According to r²SCAN+SOC, Ba2La4As3N2 (I4/mmm) has a density of states within about 0.4 eV of the Fermi energy of 0.253 states/eV per atom. At the SOGGA11 level, a neutral bromine vacancy defect (Vac_Br) in bromine monochloride (Cmcm) (Br-rich environment, 32 atoms per supercell) (remark: doubtful: it includes the strain energy of another functional's geometry) shows a defect formation enthalpy ΔH_f of -0.7 eV. At the PBEsol level, iodine substituting for tellurium (I_Te) (site 3 of 5) in TlGe3SbTe5 (Cm) (substituted fraction x = 1/15) shows a computed ε(lowest unoccupied) − ε(highest occupied) of 0.000 eV. According to TASK, tin substituting for gallium (Sn_Ga) in AgGaP2Se6 (P-31c) (substituted fraction x = 1/4) (remark: doubtful: the result may have an error that comes from the set-up or the analysis) has a computed maximum gap around the Fermi energy of 0.479 eV. As measured, undoped AgGaP2Se6 (α, orthorhombic, Pbca) has a band gap of 2.6 eV. At the r2SCAN level, a neutral gallium vacancy defect (Vac_Ga) (site 1 of 2) in In3Ga2Al3N8 (Cmm2) (32-atom supercell) (remark: doubtful: the cell, or its vacuum, may be too small for this result) shows a net spin magnetization integrated over the cell of 0.999 μB and a largest atomic spin magnetic moment of 0.344 μB. According to r²SCAN+rVV10, WMoAl2 (110) (P4mm) (6.8 Å thick film) (remark: doubtful: it includes the strain energy of another functional's geometry) has a surface energy γ of 2.3 J/m². According to HLE16, SnZnO2 (001) (P-1) (4.4 Å thick film) has a conduction band minimum below the vacuum level of 3.2 eV. According to HISS, gallium substituting for silicon (Ga_Si) in MgRuRhSi (F-43m) (substituted fraction x = 1/8) has a density of states within about 0.4 eV of the Fermi energy of 0.225 states/eV per atom. According to r²SCAN+D3(BJ)-ATM, hafnium disilicide (P6_222) has a density of states within about 0.2 eV of the Fermi energy of 0.326 states/eV per atom. At the PET-OMat-S (machine-learned potential) level, rubidium nickel tribromide (11-20) (P6_3/mmc) (10.9 Å thick film) (remark: not the ground state) shows a surface energy γ of 0.1 J/m². At the r2SCAN level, a neutral gallium-on-iridium antisite (Ga_Ir) (5-fold site) in Y2Ir3GaSi4 (P-4m2) (30-atom supercell) shows a mean radial shift ⟨Δr⟩ of the defect's first neighbours (negative if inward) of 0.052 Å and a largest host-atom relaxation distance of 0.291 Å. At the PBEsol level, ScPtIn2 (I4/mmm) (remark: without LO-TO splitting) shows an ω_max(Γ) of 200 cm^-1. At the HSE06 level, boron substituting for gallium (B_Ga) (next to 4 N) in Ga5AlN4P2 (R3) (substituted fraction x = 1/10) shows a lattice constant a of 5.804 Å, a c lattice constant of 16.27 Å, a doped-site bond distance d_avg, averaged over the 4 nearest neighbours of 1.730 Å and a relative change in mean atomic volume of -5.015 %. According to r²SCAN-L, Sn substituting for Ti (site 2 of 2) in D024 TiPd3 (P63/mmc) (1 in 12) (remark: doubtful: it includes the strain energy of another functional's geometry) has an energy of substitution of 0.5 eV. According to PET-OMat-S (machine-learned potential), lead substituting for niobium (Pb_Nb) in A15 Nb3Pt (substituted fraction x = 1/24) has an energy of substitution of 1.5 eV. At the r2SCAN level, Ba4Au3Al (Pmm2) shows a lattice constant a of 4.703 Å, a unit-cell edge length b of 4.819 Å and a c lattice constant of 12.30 Å.